First-principles data

At the CCSD(T)//ωB97X-D3(BJ) level, the gas-phase dissociative electron attachment e⁻ + SiH3(NsBu2) → SiH2(NsBu2)⁻ + H (remark: not checked against measurements) shows a thermochemical threshold Eth(0 K) of 2.58 eV.